Calculated properties

| compound | space group | theory | result |
|---|---|---|---|
| tetragonal GePd₅Sc | P4/mmm | r2SCAN | size of the Ge NMR quadrupolar coupling CQ 0.431 MHz; highest-frequency Ge NQR line 0.072 MHz |
| monoclinic AsTe₆Ti₂ | C2/m | r2SCAN+rVV10 | size of the As NMR quadrupolar coupling CQ 32.5 MHz; highest-frequency As NQR line 17.9 MHz |